* F-terminated Si(111) (one F per surface Si atom), etch step (*Si)SiF3 + H2O(g) → *SiH + SiF3(OH)(g) (H2O breaking the last Si-Si back bond; once the site has reacted with 2 F2), lateral cell size: 1.15 nm²: r²SCAN+rVV10 (remark: an adsorbed atom starts beneath the surface; may include the relief of strain in an etched pit; other bonds change too) zero-point contribution to ΔE_rxn from separated reactants to separated products -0.01 eV
* amorphous phase of In-Ga-Zn-O with 1:3:6 cation stoichiometry, Ga atom (bonded to 4 O; to 5 O without the defect; 3.73 Å from the defect) at an O vacancy holding one H (charge +1; as H on metal; the missing O was bonded to 2 In, 1 Ga and 1 Zn; nearest metals In at 1.8 Å, Zn at 2.2 Å, Ga at 2.2 Å, In at 2.5 Å and Zn at 3.4 Å): HSE06 on r²SCAN geometries (remark: such values missed their lab check; a learned potential made the glass; includes a lasting rearrangement of the glass) ⁷¹Ga quadrupole coupling C_Q (eQV_zz/h) 27.0 MHz
* gas-phase ion-pair formation e⁻ + TeMe(vinyl) → TeMe⁻ + C2H3⁺ + e⁻: PBE0-D3(BJ)//ωB97X-D3(BJ) (remark: not checked against measurements) thermochemical reaction threshold ΔE(0 K) 9.71 eV
* isolated neutral V–Zr atom pair, lowest electronic state found, relative to the separated-atom limit: scalar-relativistic Hartree-Fock (remark: not checked against measurements) pair potential V(r) at r = 2 Å 2.682 eV
* cubic indium monoarsenide in F-43m, (110) APB, after in-plane rigid-body translation from the ideal structure, repeat period 30 Å: HSE06 on r²SCAN geometries (remark: not checked against measurements; the cell has little or no gap) calculated decrease in band gap 0.308 eV, valence-band offset relative to the perfect crystal (positive when the edge is higher) 0.306 eV, CBM shift relative to the perfect crystal -0.002 eV, calculated Eg without the fault 0.345 eV
* C in Fd-3m, W on C's site, charge +1, 1 unpaired electron, no free-carrier scattering: r²SCAN + T-matrix and Boltzmann transport (remark: this method missed its lab check on dopants that give free carriers; leaves out scattering by the defect's spin or reorientation; rough, as its electronic state depends on the k-points; the force constants are rough) critical defect concentration for a 10% drop in κL at 300 K 7.1e+17 per cm³, critical defect concentration for a 50% drop in κL at 300 K 1e+19 per cm³
* glassy HfSiO4, one H2O molecule, at the top of the barrier in one periodic cell's bottleneck, closest contact 1.71 Å between H of the gas and O of the glass, opening centred 1.93 Å from the nearest atom of the undisturbed structure: r²SCAN+rVV10 (remark: a learned potential made the glass; for the intact gas, which may also react with the glass; the gas only turns or shifts at the saddle; the barrier is only a lower bound for its path) harmonic vibrational frequency of the guest's highest mode with the glass atoms frozen 3720 cm^-1, 2nd largest harmonic wavenumber of the guest species with the host immobilized 3240 cm^-1, 3rd highest harmonic frequency of the guest (host atoms fixed) 1640 cm^-1, 4th highest harmonic frequency from the guest-only partial Hessian 830 cm^-1, 5th highest harmonic frequency from the guest-only partial Hessian 620 cm^-1, 6th highest harmonic frequency from the guest-only partial Hessian 530 cm^-1
* α-quartz SiO2 in P3221, F on O's site next to a vacancy of O, charge 0, spin 1/2, about C1 symmetry: PBEsol on HSE06 geometries summed spin population Σρ(F) 0.01 electrons, summed spin population Σρ(O) 0.28 electrons, summed spin population Σρ(Si) 0.70 electrons